{"formula": "La2PBr2", "sg": "P-3m1", "xc": "DFT-r2SCAN", "ωp,min over all directions [eV]": 0.48, "maximum directional plasma frequency ωp,max [eV]": 3.53, "root-mean-square Fermi speed ⟨v_F²⟩^(1/2) [10⁵ m/s]": 5.55, "ρ0λ [10⁻¹⁶ Ω m²]": 32.9, "best-axis ρλ product [10⁻¹⁶ Ω m²]": 22.1, "net transport spin polarization along the majority-spin direction [%]": 0.0}
{"formula": "Ni3Sb2Se2", "sg": "P-3m1", "xc": "DFT-r2SCAN", "ωp,min over all directions [eV]": 1.87, "maximum directional plasma frequency ωp,max [eV]": 4.34, "root-mean-square Fermi speed ⟨v_F²⟩^(1/2) [10⁵ m/s]": 5.82, "ρ0λ [10⁻¹⁶ Ω m²]": 22.1, "best-axis ρλ product [10⁻¹⁶ Ω m²]": 16.3, "resistivity scaling figure of merit ρ0 × λ (worst axis) [10⁻¹⁶ Ω m²]": 76.5}